Calculated properties

V_O near the a-Al$_{2}$O$_{3}$/bixbyite-In$_{2}$O$_{3}$(001) interface, 5.2 Å into the amorphous Al2O3 from interface 1, at a site bonded to 3 Al, Fermi level at the VBM of bixbyite In2O3, against O2 molecules by r2SCAN (remark: one site in one model; not checked against measurements) → formation energy for a defect charge of 0 7.06 eV